Simulation summary

rev-vdW-DF2 predicts that Si2H6 adsorbed on Rh(211) precovered with 5.6 Cl per nm² (1.07 nm² cell) (remark: an adsorbed state may be short-lived; only a state on top of the layer, and a chemisorbed one may have been missed; it may split as it lands) has a q<sub>ads</sub> (Bader) of 0.01 e, a work function change upon adsorption, ΔΦ of -0.04 eV and a highest unscaled harmonic adsorbate frequency ω<sub>max</sub> of 2161 cm-1.

rev-vdW-DF2 gives Mo(CH<sub>2</sub>CHCHCH<sub>2</sub>)<sub>3</sub> adsorbed on Mo(110) already carrying 9.1 NH adsorbates per square nanometre (1.75 nm² surface supercell) (remark: an adsorbed state may be short-lived; the layer has a lower arrangement that the search missed) a q<sub>ads</sub> (Bader) of -1.11 e, a work function change upon adsorption, ΔΦ of 0.41 eV and a highest unscaled harmonic adsorbate frequency ω<sub>max</sub> of 3101 cm-1.

rev-vdW-DF2 predicts that HCOOH on Ru(0001) with 1.9 preadsorbed MeCp ligands per nm² (1.59 nm² surface supercell) has a q<sub>ads</sub> (Bader) of -0.14 e, a work function change upon adsorption, ΔΦ of -0.20 eV and a highest unscaled harmonic adsorbate frequency ω<sub>max</sub> of 2965 cm-1.

rev-vdW-DF2 predicts that SiH<sub>2</sub>I adsorbed on Si-terminated IrSi(011) (axes b < a < c) precovered with 8.3 I per nm² (1.57 nm² surface supercell) (remark: the layer rearranges into a higher form than its reference, and a lower one may exist; an adsorbed state may be short-lived) has a q<sub>ads</sub> (Bader) of 0.49 e, a work function change upon adsorption, ΔΦ of -0.16 eV and a highest unscaled harmonic adsorbate frequency ω<sub>max</sub> of 2226 cm-1.

rev-vdW-DF2 gives SiH<sub>2</sub>Cl on Si-precovered (8.9 nm⁻²), Si-terminated Mo<sub>3</sub>Si(110) (1.35 nm² surface supercell) a q<sub>ads</sub> (Bader) of -0.33 e, a work function change upon adsorption, ΔΦ of 0.14 eV and a highest unscaled harmonic adsorbate frequency ω<sub>max</sub> of 2075 cm-1.

rev-vdW-DF2 gives HI on Si-precovered (7.9 nm⁻²), Si-terminated TaSi<sub>2</sub>(10-12) (1.53 nm² surface supercell) a q<sub>ads</sub> (Bader) of -0.11 e, a work function change upon adsorption, ΔΦ of 0.13 eV and a highest unscaled harmonic adsorbate frequency ω<sub>max</sub> of 1654 cm-1.

rev-vdW-DF2 predicts that H/MoSi<sub>2</sub>(112) (tetragonal, Si termination, I precoverage 6.5 nm⁻²) (1.24 nm² surface supercell) (remark: the surface itself rearranges; the layer rearranges into a lower form than its reference) has a q<sub>ads</sub> (Bader) of -0.63 e, a work function change upon adsorption, ΔΦ of -0.04 eV and a highest unscaled harmonic adsorbate frequency ω<sub>max</sub> of 1570 cm-1.

rev-vdW-DF2 gives F(ads) on Ir(111) predosed with N to 3.9 atoms per nm² (1.03 nm² surface supercell) a q<sub>ads</sub> (Bader) of -0.55 e, a work function change upon adsorption, ΔΦ of 0.36 eV and a highest unscaled harmonic adsorbate frequency ω<sub>max</sub> of 510 cm-1.

r²SCAN+rVV10 gives B<sub>2</sub>H<sub>6</sub> adsorbed on an amorphous HfO<sub>2</sub> surface carrying 6.7 F per nm² (molecularly adsorbed at 0.84 per nm²) (remark: one small patch, and a learned potential made the glass; the surface is metastable, as it has a lower form) an adsorbate net charge from Bader analysis of 0.03 e and a change in vacuum level on adsorption of -0.29 eV.

rev-vdW-DF2 predicts that Ni(iPr-amd) adsorbed on Al-terminated NiAl(100) (iPr-amd: N,N'-diisopropylacetamidinate) has a q<sub>ads</sub> (Bader) of -3.45 e, a ΔΦ upon adsorption (1 adsorbate per 1.49 nm²) of -0.63 eV and a highest unscaled harmonic adsorbate frequency ω<sub>max</sub> of 3030 cm-1.

rev-vdW-DF2 gives SiH<sub>2</sub>Cl<sub>2</sub>* on Co/Si-terminated CoSi(100) bearing 3.2 pre-adsorbed N,N′-dimethylacetamidinate (Me-amd) ligands per nm² (1.56 nm² cell, Me-amd: N,N'-dimethylacetamidinate) (remark: it may split as it lands; the layer has a lower arrangement that the search missed) a q<sub>ads</sub> (Bader) of -0.02 e, a work function change upon adsorption, ΔΦ of 0.25 eV and a highest unscaled harmonic adsorbate frequency ω<sub>max</sub> of 2225 cm-1.

rev-vdW-DF2 predicts that SiHCl<sub>3</sub> adsorbed on Si-terminated NbSi<sub>2</sub>(10-12) precovered with 16.9 Nb per nm² (1.53 nm² surface supercell) (remark: the surface itself rearranges; the layer rearranges into a lower form than its reference; an adsorbed state may be short-lived; it may split as it lands; the layer is metastable) has a q<sub>ads</sub> (Bader) of -0.22 e, a work function change upon adsorption, ΔΦ of -0.34 eV and a highest unscaled harmonic adsorbate frequency ω<sub>max</sub> of 2149 cm-1.